First-principles data

Nb₂Pt in P4/nmm, No. 129
functional: vdW-DF3-opt2
D(E) averaged from about 0.4 eV below to about 0.4 eV above EF: 0.844 states/eV per atom

AuLa₈Zn₂ in P1̄, No. 2, neutral Zn vacancy, supercell size: 33 atoms
functional: HSEsol
D(E) averaged from about 0.4 eV below to about 0.4 eV above EF: 0.950 states/eV per atom

Au₂Nb₂V in I4/mmm, No. 139, Mn-for-vanadium substitution, 1 in every 5 substituted
functional: DFT (PBEsol)
D(E) averaged from about 0.4 eV below to about 0.4 eV above EF: 0.713 states/eV per atom

C₂TaZr in P3m1, No. 156, Hf-for-Ta substitution (site 2 of 3), 1 in every 9 substituted
functional: DFT (PBEsol)
D(E) averaged from about 0.4 eV below to about 0.4 eV above EF: 0.261 states/eV per atom

IrMgP in Pnma, No. 62, Zn-for-Mg substitution, 1 in every 8 substituted
functional: r²SCAN+SOC
D(E) averaged from about 0.4 eV below to about 0.4 eV above EF: 0.289 states/eV per atom

Ag₅Au₇ in C2/m, No. 12
functional: hybrid DFT (HSE06)
D(E) averaged from about 0.4 eV below to about 0.4 eV above EF: 0.229 states/eV per atom

Ca₂Cu₂Mg in P3̄m1, No. 164, Pb-for-Mg substitution, 1 in every 6 substituted
functional: r²SCAN+rVV10
D(E) averaged from about 0.4 eV below to about 0.4 eV above EF: 0.619 states/eV per atom

CaIn₆Y in P4/mmm, No. 123
functional: r²SCAN+SOC
D(E) averaged from about 0.4 eV below to about 0.4 eV above EF: 0.438 states/eV per atom

cubic BaFeO3 in Pm-3m
functional: DFT (PBEsol)
D(E) averaged from about 0.4 eV below to about 0.4 eV above EF: 0.248 states/eV per atom
spin polarisation in the vicinity of the Fermi level: -24.01 %
largest local magnetic moment (spin contribution): 2.779 Bohr magnetons

Al₃Co₂Ir in P4/mmm, No. 123, Mn-for-Ir substitution, 1 in every 4 substituted
functional: DFT (r2SCAN)
D(E) averaged from about 0.4 eV below to about 0.4 eV above EF: 0.383 states/eV per atom
spin polarisation in the vicinity of the Fermi level: 21.71 %
net spin magnetization integrated over the cell: 5.359 Bohr magnetons
largest local magnetic moment (spin contribution): 2.982 Bohr magnetons

GeHfTi in P4/nmm, No. 129, neutral Ti-on-Hf antisite, supercell size: 24 atoms
functional: AM05
D(E) averaged from about 0.4 eV below to about 0.4 eV above EF: 0.803 states/eV per atom

Ga₆N₅Sb in Pm, No. 6
functional: hybrid DFT (HSE06)
D(E) averaged from about 0.4 eV below to about 0.4 eV above EF: 0.085 states/eV per atom

Ga₃Y in R3̄m, No. 166
functional: DFT (PBEsol)
D(E) averaged from about 0.4 eV below to about 0.4 eV above EF: 0.313 states/eV per atom

Ga₄InP₂Sb₃ in Cm, No. 8, Pb-for-Ga substitution (next to 1 P and 3 Sb), 1 in every 12 substituted
functional: hybrid DFT (HSE06)
D(E) averaged from about 0.4 eV below to about 0.4 eV above EF: 0.102 states/eV per atom

D024 TiPt3 in P63/mmc, Re substituting for Pt (site 1 of 2), 1 in 24
functional: optB88-vdW
remark: doubtful: the average over energy may be far from the value at the Fermi level itself, and can even change the other way
D(E) averaged from about 0.4 eV below to about 0.4 eV above EF: 0.537 states/eV per atom

Al₄Au₃Ca₂In in P4̄m2, No. 115
functional: BEEF-vdW
D(E) averaged from about 0.4 eV below to about 0.4 eV above EF: 0.421 states/eV per atom

Al₆CoNi₃W₆ in P6̄, No. 174
functional: DFT (r2SCAN)
D(E) averaged from about 0.4 eV below to about 0.4 eV above EF: 0.774 states/eV per atom

PPd₆S₇Y₂ in Cm, No. 8, pair in the close arrangement
functional: DFT (r2SCAN)
D(E) averaged from about 0.4 eV below to about 0.4 eV above EF: 0.240 states/eV per atom

Hf6InSb in Pm-3, Sn substituting for Sb, 1 in 4
functional: AM05
D(E) averaged from about 0.4 eV below to about 0.4 eV above EF: 1.079 states/eV per atom

β-molybdenum digermanide in I4/mmm, No. 139, Sb-for-Ge substitution, 1 in every 18 substituted
functional: DFT-LDA
D(E) averaged from about 0.4 eV below to about 0.4 eV above EF: 0.275 states/eV per atom

Ba8Pd3Cu in R-3m, Li substituting for Pd, 1 in 6
functional: BLYP
D(E) averaged from about 0.4 eV below to about 0.4 eV above EF: 0.665 states/eV per atom

Ga6N3As2Sb in Cm, Fe substituting for Ga (site 4 of 6), 1 in 18
functional: hybrid DFT (HSE06)
D(E) averaged from about 0.4 eV below to about 0.4 eV above EF: 0.041 states/eV per atom
spin polarisation in the vicinity of the Fermi level: -11.96 %
net spin magnetization integrated over the cell: 3.822 Bohr magnetons
largest local magnetic moment (spin contribution): 3.312 Bohr magnetons

C₅MoSi₂Ti₂ in R3m, No. 160
functional: hybrid DFT (HSE06)
D(E) averaged from about 0.4 eV below to about 0.4 eV above EF: 0.244 states/eV per atom

beta1-Cu3Al in Fm-3m, Ag substituting for Cu (next to 8 Cu), 1 in 24
functional: hybrid DFT (HSE06)
D(E) averaged from about 0.4 eV below to about 0.4 eV above EF: 0.228 states/eV per atom